Computed values

RPBE ΔSCF on r2SCAN+rVV10 geometries gives a C atom (bonded to 3 H and N; C-N 1.47 Å; one of 6 alike) of intact adsorbed Ti(NMe2)4 on NiAl(110) (clean surface) (surface coverage 1.08 nm⁻²) (remark: not checked against measurements) a core-level C 1s binding-energy shift (relative to C bonded to 3 H and N in gaseous Ti(NMe2)4, a mean over 8 such atoms, after adding the adsorbate-free surface's work function) of -0.74 eV.

r2SCAN ΔSCF on r2SCAN+rVV10 geometries predicts that a C atom (bonded to 2 H, N and C; C-N 1.45 Å, C-C 1.53 Å) of intact adsorbed Hf(NEtMe)4 on bare TiN(100) (coverage 0.56 per nm²) (remark: not checked against measurements; the hole is probably overscreened in this small cell; a charge-transfer final state, so the main line may lie higher) has a core-level C 1s binding-energy shift (relative to C bonded to 2 H, N and C in gaseous Hf(NEtMe)4, after adding the adsorbate-free surface's work function) of -1.11 eV and a final-state (screening) part of the C 1s shift (relative to C bonded to 2 H, N and C in gaseous Hf(NEtMe)4, after adding the adsorbate-free surface's work function) of -1.25 eV.